DFT results

When Sb substituting for Se (Sb(Se)) (next to 1 Cd and 3 Zn) in ZnCdSSe [P3m1] (1/8 substitution) is calculated with HSE06+D3(BJ) (remark: doubtful), the total spin moment per cell is 0.000 μ_B and the max. atomic spin moment ms is 0.000 μ_B.
When a neutral missing Cd atom (v(Cd)) in defect chalcopyrite Ga₂CdS₄ [I4̄] (cell size N_atoms = 35) is calculated with PBE+D3, the total spin moment per cell is 2 μ_B and the max. atomic spin moment ms is 0.372 μ_B.
When Al substituting for Co in CoNiTi2O6 [R3] (1 in 4) is calculated with PBE, the total spin moment per cell is 16 μ_B and the max. atomic spin moment ms is 2.307 μ_B.
We ran PW91 on Sb substituting for Zn (Sb(Zn)) in ZnMgF₄ [P4̄2₁m] (1/4 substitution) and found that its total spin moment per cell is 1 μ_B and its max. atomic spin moment ms is 0.323 μ_B.
We ran PBEsol on a neutral Zr vacancy in a sheet of HfZrO3Te (24-atom cell) (remark: doubtful) and found that its total spin moment per cell is 0.444 μ_B and its max. atomic spin moment ms is 0.063 μ_B.
When a neutral Co antisite on the Hf site (Co(Hf)) in Co₂TiHfSb₂ [R3m] (cell size N_atoms = 24) is calculated with r²SCAN, the total spin moment per cell is 5 μ_B and the max. atomic spin moment ms is 2.362 μ_B.
We ran PBE+D3(BJ) on Br substituting for Se (Br(Se)) (site 3 of 3) in GaIn₃TeSe₃ [P3m1] (1/12 substitution) (remark: doubtful: the moment doesn't fit the electron count, so bands are partly filled on this k-mesh) and found that its total spin moment per cell is 0.556 μ_B and its max. atomic spin moment ms is 0.024 μ_B.
We ran rev-vdW-DF2+U on N substituting for O (N(O)) in tetragonal VLaO₄ [I4₁/amd] (4.17% N substitution) and found that its total spin moment per cell is 1.002 μ_B and its max. atomic spin moment ms is 0.516 μ_B.
We ran PW91 on a neutral missing P atom (v(P)) in B₆P [R3̄m] (cell size N_atoms = 28) and found that its total spin moment per cell is 0.992 μ_B and its max. atomic spin moment ms is 0.244 μ_B.
When Hf substituting for Sc (Hf(Sc)) (site 2 of 2) in Al₃ScN₄ [Cm] (1/4 substitution) is calculated with WC, the total spin moment per cell is 0.938 μ_B and the max. atomic spin moment ms is 0.262 μ_B.
When a neutral missing H atom (v(H)) in KRb₃H₂F₂ [I4/mmm] (cell size N_atoms = 32) is calculated with r²SCAN, the total spin moment per cell is 1 μ_B and the max. atomic spin moment ms is 0.019 μ_B.
When a neutral F vacancy in CrF3 [R-3c] (32-atom cell) is calculated with r²SCAN, the total spin moment per cell is 25 μ_B and the max. atomic spin moment ms is 2.706 μ_B.
We ran PBEsol on P substituting for O (P(O)) in Cu₂O [Pn3̄m] (1/8 substitution) (remark: doubtful: the moment doesn't fit the electron count, so bands are partly filled on this k-mesh) and found that its total spin moment per cell is 0.722 μ_B and its max. atomic spin moment ms is 0.042 μ_B.
We ran r²SCAN on N substituting for S (N(S)) (site 4 of 8) in LiNa₃S₄ [P3m1] (12.5% N substitution) and found that its total spin moment per cell is 1 μ_B and its max. atomic spin moment ms is 0.485 μ_B.
When S substituting for N (S(N)) in Al₆C₃N₂ [R3̄m] (1/6 substitution) is calculated with SCAN (remark: doubtful: the moment doesn't fit the electron count, so bands are partly filled on this k-mesh), the total spin moment per cell is 0.625 μ_B and the max. atomic spin moment ms is 0.012 μ_B.
When Mo substituting for V in sulvanite Cu3VS4 [P-43m] (1 in 4) is calculated with PBE, the total spin moment per cell is 1.001 μ_B and the max. atomic spin moment ms is 0.455 μ_B.
We ran r²SCAN on As substituting for S (site 4 of 4) in KCrP2S7 [C2] (7.14% As) and found that its total spin moment per cell is 5 μ_B and its max. atomic spin moment ms is 2.709 μ_B.
When Cl substituting for S (Cl(S)) (site 3 of 4) in Ga₃InS₄ [P3m1] (1/16 substitution) is calculated with r²SCAN (remark: doubtful: the moment doesn't fit the electron count, so bands are partly filled on this k-mesh), the total spin moment per cell is 0.556 μ_B and the max. atomic spin moment ms is 0.073 μ_B.
We ran PBE on C substituting for N (C(N)) (site 1 of 4) in Al₃GaN₄ [Pm] (1/16 substitution) and found that its total spin moment per cell is 0.999 μ_B and its max. atomic spin moment ms is 0.282 μ_B.
When F substituting for O (next to 5 Li and 1 Mo) in Li6GeMoO8 [P2] (12.5% F) is calculated with LAK, the total spin moment per cell is 1 μ_B and the max. atomic spin moment ms is 0.843 μ_B.
We ran r²SCAN on Cu substituting for Mg (Cu(Mg)) (site 1 of 2) in Zn₂MgO₃ [P3m1] (1/6 substitution) and found that its total spin moment per cell is 1 μ_B and its max. atomic spin moment ms is 0.677 μ_B.
We ran PW91 on Nb substituting for Ti (6-fold site) in NaBiTi2O6 [R3] (25% Nb) (remark: doubtful) and found that its total spin moment per cell is 0.202 μ_B and its max. atomic spin moment ms is 0.062 μ_B.
When Bi substituting for Te (Bi(Te)) in K₂Te [Immm] ((110)-oriented, in-plane biaxial strain of +1%, 1 of 8 sites doped) is calculated with LAK, the total spin moment per cell is 1 μ_B and the max. atomic spin moment ms is 0.494 μ_B.
We ran PBEsol on Cl substituting for Se (Cl(Se)) (6-fold site) in TiGd₄O₄Se₄ [C2/m] (12.5% Cl substitution) (remark: doubtful) and found that its total spin moment per cell is 55.67 μ_B and its max. atomic spin moment ms is 6.764 μ_B.